First-principles data

Fe1 La2 P2 Se1 in P-6m2 by GGA-PBEsol -> atomic volume 29.8 A^3/atom